Computed values

Al on Zr's site in a stack of orthorhombic Hf0.5Zr0.5O2 between W(001) electrodes with 6.0 more O per nm², site with 7 O ligands inside the orthorhombic Hf0.5Zr0.5O2 layer, 3.1 Å away from the electrode's last atomic plane at interface 1, areal concentration 7.5×10¹³ per cm² by PBEsol (remark: one site in one model; not checked against measurements) => E_f at the electrode Fermi level, relative to fcc Al and hcp Zr 1.77 eV
Re2C (P63/mmc, hexagonal), crystal structure from r2SCAN by PBEsol => average Fermi velocity 8.26 ×10⁵ m/s
gas-phase reaction Zn(nPr)2 → ZnH(nPr) + propene by ωB97M-V//PBE0-D3(BJ) (remark: not checked against measurements) => reaction enthalpy change, ΔH_rxn (298 K) 92.2 kJ/mol, ΔGr at 298 K and 1 bar 40 kJ/mol, ΔGr at 500 K and 1 bar 2 kJ/mol, ΔGr at 700 K and 1 bar -36 kJ/mol
TaSi2 (P6422, hexagonal), (10-12) face, outer planes as cut: Ta/Ta/Si/Si at depths of 0.0/0.4/0.5/0.8 Å by r2SCAN+rVV10//rev-vdW-DF2 (remark: not checked against measurements; the surface reconstructs far from this termination) => γ_surf (at mid-range chemical potentials) 3.13 J m-2
the reaction Al(CH3)2Cl* → Al(CH3)2* + Cl* on Cu(111) by harmonic transition-state theory on optB88-vdW//rev-vdW-DF2 (remark: the same calculation in rev-vdW-DF2 missed its lab check on barriers) => log10(kf/s⁻¹) at 200 °C 10.4, log10(kf/s⁻¹) at 300 °C 10.9, log10(kf/s⁻¹) at 400 °C 11.3, log10(k_rev/s⁻¹) at 300 °C, per site at unit coverages 12.3, log₁₀ of the surface reaction probability per collision from the gas phase at 300 °C 0.0
hexagonal La2O3 (P-3m1, trigonal), F atom occupying an O lattice site, charge +1, on the O site with 6 La at 2.73 Å, atom: O with 4 La at 2.31 to 2.46 Å, 5.1 Å from the defect by HSE06 ΔSCF on r2SCAN geometries (remark: such values missed their lab check) => O 1s BE shift referenced to the same crystallographic site in the pristine host 0.21 eV, ΔEB(O 1s) relative to the perfect-crystal O site average 0.34 eV
amorphous SiO2 with 4.1 OH per nm², reaction O-H* + HfCp(NMe2)3 → O-Hf(C5H5)(NMe2)2* + HNMe2 (HfCp(NMe2)3 = (cyclopentadienyl)tris(dimethylamido)hafnium) at a full inhibitor layer of butanoic acid (bound by nPrCOOH + OH* → C4H7O2* + H2O; 3.4 per nm²), 1.45 nm² cell, gas at 10 Pa by transition-state theory on r2SCAN+rVV10 (remark: not checked against measurements; from a constrained structure, not a true saddle; one patch of a glass that a learned potential made; the slab has a lower form; with estimated vibrations) => Arrhenius activation energy of the reaction from the adsorbed state at 250 °C 1.17 eV, log10 of the prefactor of the reaction from the adsorbed state in s⁻¹ at 250 °C 10.2, common logarithm of the forward reaction rate coefficient (per second, from the adsorbed state) at 250 °C -1.0, log10 of the reaction probability at 250 °C -13.1
a parallel bilayer of PtSe2 in AbC BcA stacking, sites lettered from the bottom, anions in capitals by optB86b-vdW (remark: not checked against measurements; sensitive to the choice of valence shells) => E_rel (reference: AbC AbC stacking) 52.01 meV per unit cell, vertical distance between the nearest atomic planes of adjacent layers 3.056 Å
amorphous InGaZnO4 (cooled at 3 K/ps), O atom (bonded to 2 In and 1 Ga; 3.87 Å from the defect) at interstitial H (charge -1; as a hydroxyl; nearest metals Zn at 2.3 Å, Zn at 2.5 Å, In at 2.6 Å, In at 2.6 Å and Ga at 3.0 Å) by HSE06 on r2SCAN geometries (remark: such values missed their lab check; a learned potential made the glass; it may ionize in a larger cell; metals trap two of the electrons, and in HSE06 such forms are almost never as stable as charge +1) => ¹⁷O C_Q 5.82 MHz
gas-phase reaction As(NEt2)3 → As(NEt2)2 + NEt2 by a collision-limit estimate on r2SCAN-D4//PBE0-D3(BJ) (remark: not checked against measurements) => upper-limit estimate of log10(k∞ / s⁻¹) at T = 200 °C -0.8, upper-limit estimate of log10(k∞ / s⁻¹) at T = 300 °C 3.0, upper-limit estimate of log10(k∞ / s⁻¹) at T = 400 °C 5.6
a-In–Ga–Zn–O with cation ratio In:Ga:Zn = 1:3:2, O atom (bonded to 1 In and 2 Ga; 2.59 Å from the defect) at interstitial H (charge -1; as a hydroxyl; nearest metals Ga at 2.4 Å, Ga at 2.5 Å, Ga at 2.5 Å, Ga at 2.7 Å and In at 3.3 Å) by r2SCAN (remark: not checked against measurements; a learned potential made the glass; it may ionize in a larger cell; metals trap two of the electrons, and in HSE06 such forms are almost never as stable as charge +1; without the cell's charged background, about 0.2 eV higher per unit of positive charge; with the core hole its sign may differ) => initial-state O 1s core-level binding energy shift relative to the O average in the defect-free film -0.25 eV, defect-induced initial-state shift in the O 1s binding energy of the same atom -0.27 eV
F on O's site in a stack of amorphous ZrO2 between TiN(001) electrodes, 2.0 Å from the outermost atomic plane of the electrode at interface 1, coordinated by 1 Ti and 3 Zr, 8.6×10¹³ cm⁻² by PBEsol (remark: one site in one model; includes another atom's leaving its site; includes a wider rearrangement of the stack; not checked against measurements) => defect formation energy for electrons exchanged with the electrode Fermi level, with respect to F2 and O2 molecules -0.63 eV
180° (010) wall between ferroelectric domains of Pca21 orthorhombic ZrO2, +3% a-axis and 0% b-axis strain transverse to the polar axis, tetragonal pattern maintained, polar layers in registry by r2SCAN+rVV10 (remark: not checked against measurements) => calculated VBM–CBM gap (of a single domain, on the supercell's k-mesh) 4.37 eV, calculated VBM–CBM gap (with the walls, on the supercell's k-mesh) 4.25 eV, VBM shift relative to a single domain 0.16 eV, conduction band edge energy referenced to the single-domain conduction band edge 0.04 eV
H interstitial near the amorphous Al2O3/amorphous InGa3Zn2O8 interface, z = 4.0 Å into a-InGa3Zn2O8 (z = 0 at interface 1), nearest bonded atoms 1 O at q = +1, 1 Ga and 1 Zn at q = -1, εF = ε_VBM of a-InGa3Zn2O8, μ set by molecular H2 by r2SCAN (remark: one site in one model; not checked against measurements) => ΔHf (q = +1) -2.35 eV
AlMe3 adsorbed on Si0.5Ge0.5(100)-(2×1), with one H on each dimer atom, not dissociated, surface concentration 0.82E14 cm-2 by RPBE-D3//r2SCAN+rVV10 (remark: not checked against measurements; one random arrangement of the alloy; at best metastable, as a reacted form is lower in r2SCAN+rVV10) => ΔE_ads relative to ½ Al2(CH3)6(g) -0.07 eV
gaseous ZrCl3(Me-amd), name: trichloro(N,N'-dimethylacetamidinato)zirconium by ωB97M-V//ωB97X-D3(BJ) (remark: not checked against measurements) => vertical ionization energy 8.68 eV, adiabatic ionization potential 8.23 eV, VEA 0.45 eV, adiabatic electron affinity EA_ad 0.88 eV, VDE of the anion 1.17 eV
gas-phase dissociative electron attachment e⁻ + Se(NEtMe)(OH) → Se(NEtMe)⁻ + OH by r2SCAN-D4//ωB97X-D3(BJ) (remark: not checked against measurements) => thermochemical threshold Eth(0 K) 1.09 eV
missing O atom near the interface of amorphous HfO2 with amorphous In3GaZn2O8, layer: amorphous In3GaZn2O8, distance from interface 2: 0.7 Å, bonded atoms: 1 Hf + 3 In by TASK (remark: one site in one model; the glass itself may hold the carrier; not converged with the cell's size; a lower structure may be missing; the same calculation in HSE06 missed its lab check) => thermodynamic transition level ε(+2/0) relative to the valence band maximum of amorphous In3GaZn2O8 1.88 eV
intermediate in the aqueous oxidation of the Ge-Si bond of GeH2(OH)-SiH3 (a cluster model of SiGe) by H2O2, 3 further explicit waters, etchant at 1 mol/L, multistep oxidation; at this point: with the bond whole by ωB97M-V/SMD//B3LYP-D4 => WBI(Ge–Si_leaving) 0.46, IAO net charge q(Ge) of the central atom 0.27 e, IAO atomic charge on the departing Si atom 0.82 e
organosilicate glass (SiCOH) with two methyl groups to three Si (modelled as Si27C18O45H54), reaction Si-CH3 + HF → Si-F + CH4 of one molecule with one Si-CH3 bond, at one 1.84 Å bond picked as typical, with the attacked Si bonded to 3 O and 1 C, and the leaving C to 3 H and 1 Si at angles of 110°, 111° and 111° to the bond, before the molecule comes by r2SCAN+rVV10 (remark: the glass is a bond-switching model) => q_Bader(attacked Si) 3.15 e, atoms-in-molecules (AIM) net charge of the leaving carbon -0.79 e
pristine Ru(0001), reaction Si(OH)(OtBu)3 → Si(OH)(OtBu)2* + OtBu* (Si(OH)(OtBu)3 = tris(tert-butoxy)(hydroxy)silane), 1.01 nm² periodic slab, gas held at 10 Pa by transition-state theory on optB88-vdW//r2SCAN+rVV10 (remark: r2SCAN+rVV10 missed its lab check on sticking probabilities; crowded by its periodic images; the product can fall back, so it assumes a further step that takes 1 s) => log10 of the net rate per site in s⁻¹ at 150 °C, for this reaction in the absence of competing ones 3.3, log10 of the net rate per site in s⁻¹ at 250 °C, for this reaction in the absence of competing ones 3.5, log10 of the net rate per site in s⁻¹ at 350 °C, for this reaction in the absence of competing ones 2.0, log10 of the net rate per site in s⁻¹ at 450 °C, for this reaction in the absence of competing ones -0.4
Si-O scission by HO2⁻(aq) (no O-O scission in the anion, SiO2 modeled as the cluster Si(OSiH3)2F-OSiH3), 3 added explicit waters, c(etchant) = 1 mol/L, along the associative path by ωB97M-V/SMD//B3LYP-D4 (remark: this method missed its lab check) => gas-phase ΔEel part of the activation Gibbs energy at 25 °C 61.2 kJ/mol, implicit solvation contribution to the free energy barrier at 25 °C 15.2 kJ/mol, ΔZPE term of the free-energy barrier ΔG‡ at 25 °C -7.5 kJ/mol, thermal enthalpy component of the free energy barrier at 25 °C -0.1 kJ/mol, entropy term (-TΔS) of the free energy barrier at 25 °C 1.0 kJ/mol
gaseous HfH(iPr)3, name: hydridotriisopropylhafnium by ωB97X-D3(BJ) => Hf–H interatomic distance (central atom to ligand) 1.891 Å, shortest Hf–C bond length (central atom to ligand) 2.196 Å, max. central atom-ligand distance d(Hf-C) 2.209 Å, smallest angle between two Hf–C bonds at the same Hf atom 106 deg, max. bond angle C-Hf-C 110 deg, smallest C–Hf–H bond angle 109 deg
SiClCH3 adsorbed on Si-terminated C49-TiSi2(021) (axes a < c < b) by r2SCAN+rVV10//rev-vdW-DF2 (remark: the same calculation in rev-vdW-DF2 missed its lab check) => ΔE_form (ref. CH4(g), SiH4(g), HCl(g), H2(g)) -1.44 eV
bare Mo(110), reaction nPrCOOH → C4H7O* + O* + H* (in which further bonds part too; nPrCOOH = butanoic acid), 1.12 nm² cell by RPBE//r2SCAN+rVV10 (remark: not checked against measurements; other bonds change too) => reaction energy with the products still adsorbed, referenced to the separated reactants -2.65 eV
a-AlN by r2SCAN+rVV10 (remark: a learned potential made the glass) => ρm 3.11 g/cm3
the gas-phase reaction PbCl2 → PbCl + Cl by a collision-limit estimate on r2SCAN-D4//PBE0-D3(BJ) (remark: not checked against measurements; spin-orbit coupling is treated only roughly) => upper-limit estimate of log10(k∞ / s⁻¹) at T = 200 °C -21.0, upper-limit estimate of log10(k∞ / s⁻¹) at T = 300 °C -14.6, upper-limit estimate of log10(k∞ / s⁻¹) at T = 400 °C -10.1
a-HfO2 with a surface OH coverage of 6.7 per nm², reaction C3H9OSi* + H2O → C3H10OSi + OH* at a full inhibitor layer of methoxytrimethylsilane (bound by SiMe3(OMe) + H* → SiC3H9* + CH4O; 2.5 per nm²), 1.19 nm² periodic slab, gas held at 10 Pa by transition-state theory on r2SCAN+rVV10 (remark: this method missed its lab check on layers' densities and losses; one patch of a glass that a learned potential made) => 250 °C desorption rate constant of the gaseous product, as log10(k/s⁻¹) 11.8, log10 of the reaction probability at 250 °C -4.8
layered hexagonal (held flat) AlN with Sc on 25% of the cation sites, with the dopants confined to every second basal plane, stress-free, Al36Sc12N48 cell by PBEsol (remark: not checked against measurements) => energy difference from the wurtzite phase, E − E_wurtzite 92.8 meV per formula unit
carbon dangling bond (three silicon neighbors) with added fluorine near the interface between Al2O3 and the (0001) face of 4H-SiC, 1.1 Å from the Al2O3/4H-SiC(000-1) C-face interface (interface 2), on the 4H-SiC side by r2SCAN (remark: one site in one model; the site was built around H, so may be tight; a lower structure may be missing; the passivant also bonds to other atoms; includes a wider rearrangement of the stack; not checked against measurements) => binding energy (positive if bound) relative to interstitial F 4.8 Å into the 4H-SiC (Fermi level at mid-gap of 4H-SiC) 2.68 eV, binding energy (positive if bound) relative to interstitial F 4.8 Å into the 4H-SiC (Fermi level at the CBM of 4H-SiC) 0.08 eV
gaseous CF3O, name: trifluoromethoxy radical by ωB97M-V//ωB97X-D3(BJ) (remark: not checked against measurements; DFT may falsely share the charge between the ion's pieces) => adiabatic ionization energy (the cation is much stretched) 12.77 eV
the gas-phase dissociative ionization e⁻ + CH2OH → HOCH + H⁺ + 2 e⁻, parent molecule: hydroxymethyl radical by r2SCAN-D4//ωB97X-D3(BJ) (remark: not checked against measurements) => thermochemical threshold Eth(0 K) 17.38 eV